Ru/Cu(100) (single adatom, 1.5% biaxial compression) by DFT (PBEsol) (remark: the same calculation in r2SCAN+rVV10 missed its lab check on metal adatoms) => E_ads (vs. isolated atom, negative = bound) -4.492 eV